First-principles data

cubic SrSnO3 in Pm-3m, -1.5% biaxial strain in the (111) plane by HSE06 -> electron band mass 0.24 m_e